{"formula": "vanadium fluoride (VF₃)", "sg": "Pm3̄m", "case": "ferromagnetic alignment", "xc": "HSE06", "total magnetic moment per atom [Bohr magnetons per atom]": 0.50}